## Sc2Ir2Zn in Immm
r²SCAN results
average interband ε₂ between 800 and 2500 nm: 32

## Ir2ZnSi in Cmcm
r²SCAN results
average interband ε₂ between 800 and 2500 nm: 26

## La4C5 in Pbam
r²SCAN results
average interband ε₂ between 800 and 2500 nm: 18

## Zr6IrC4 in Cmcm
r²SCAN results
average interband ε₂ between 800 and 2500 nm: 40

## TaNiAu in C2/m
r²SCAN results
average interband ε₂ between 800 and 2500 nm: 21

## SrPd4Si4 in I4/m
r²SCAN results
average interband ε₂ between 800 and 2500 nm: 9.5

## LaPtSb in P3m1
r2SCAN+rVV10 results
average interband ε₂ between 800 and 2500 nm: 13

## ScNb2C3 in Pnma
r²SCAN results
average interband ε₂ between 800 and 2500 nm: 23

## FePdAu in Cmcm
r²SCAN results
average interband ε₂ between 800 and 2500 nm: 28

## SmAgAs2 in P4/nmm
r²SCAN results
average interband ε₂ between 800 and 2500 nm: 13

## TiMoRh6 in P4/mmm
r²SCAN results
average interband ε₂ between 800 and 2500 nm: 56

## HfTi5C3 in C2/m
r²SCAN results
average interband ε₂ between 800 and 2500 nm: 21